Simulation summary

ThZn4 (space group I4/mmm), neutral missing Zn atom (v_Zn) (5-fold site), -1.5% biaxial strain in the (001) plane, 25-atom supercell
functional: r2SCAN meta-GGA
N(E) within ~0.4 eV of E_F: 0.589 states/eV per atom

Sn3Si5C4Ge4 (space group P3m1), neutral Sn vacancy (next to 3 C), 48-atom cell
functional: TPSS
N(E) within ~0.4 eV of E_F: 0.205 states/eV per atom

NbWAl6 (space group P4/mmm), neutral missing Al atom (v_Al) (next to 8 Al, 2 Nb and 2 W), simulation box of 32 atoms
functional: DFT-LDA
N(E) within ~0.4 eV of E_F: 0.293 states/eV per atom

In2GaSb3 (space group P3m1), neutral missing Sb atom (v_Sb) (next to 3 Ga and 1 In), simulation box of 24 atoms
functional: r2SCAN+SOC
remark: doubtful
N(E) within ~0.4 eV of E_F: 0.150 states/eV per atom

TaNbC2 (space group R-3m)
functional: r2SCAN meta-GGA
N(E) within ~0.4 eV of E_F: 0.319 states/eV per atom

GaAlNAs (space group P3m1), Se-for-As substitution (Se_As), 1 out of 9
functional: DFT (PBE)
N(E) within ~0.4 eV of E_F: 0.115 states/eV per atom

W2B (ditungsten boride) (space group I4/mcm), vanadium-for-W substitution, 1 out of 16
functional: DFT (PBEsol)
N(E) within ~0.4 eV of E_F: 0.542 states/eV per atom

Fe2Ni3Zn (space group P4/mmm), Pt-for-Ni substitution (Pt_Ni) (site 2 of 4), Pt doping level: 16.7%
functional: DFT (PBEsol)
N(E) within ~0.4 eV of E_F: 0.712 states/eV per atom
DOS spin polarization near E_F: -41.71 %
total spin magnetic moment of the cell: 13.16 μB
highest spin moment of any atom: 2.658 μB

MoSiC2 (space group P-4m2), B-for-C substitution (B_C), B doping level: 6.25%
functional: DFT (PBEsol)
N(E) within ~0.4 eV of E_F: 0.608 states/eV per atom

HfTaAlC (space group P-3m1), N substituting for C (next to 6 Ta), 1 in 8
functional: r2SCAN meta-GGA
N(E) within ~0.4 eV of E_F: 0.305 states/eV per atom

TiWCN (space group P3m1)
functional: DFT (PBEsol)
N(E) within ~0.4 eV of E_F: 0.409 states/eV per atom
DOS spin polarization near E_F: -4.06 %
highest spin moment of any atom: 0.347 μB

Co3Pt2Ni3 (space group P4mm), Zn-for-Co substitution (Zn_Co) (next to 4 Co, 4 Ni and 4 Pt), Zn doping level: 16.7%
functional: AM05
N(E) within ~0.4 eV of E_F: 1.233 states/eV per atom
DOS spin polarization near E_F: -49.99 %
total spin magnetic moment of the cell: 13.79 μB
highest spin moment of any atom: 1.777 μB